Calculated properties

| formula | space group | case | method | remark | result |
|---|---|---|---|---|---|
| rhombohedral ordered Sc0.75In0.25N | R-3m, No. 166 | v_N^{0} (next to 6 Sc), 32-atom cell, μi = μi(pure element) | DFT (PBEsol) | - | E_f 3.9 eV |
| orthorhombic Sn2CdPb3Te3Se3 | Amm2, No. 38 | - | WC | - | calculated VBM–CBM gap 0.0 eV |
| rhombohedral CoIr(11-20) slab | R-3m, No. 166 | 5.3 Å slab | DFT (PBE) | not the ground state | WF 4.8 eV |
| rhombohedral MoLiC2(11-20) slab | R-3m, No. 166 | 7.7 Å slab | DFT (LDA) | - | mean density of states in a window of roughly ±0.2 eV centred on EF 0.308 states/eV per atom |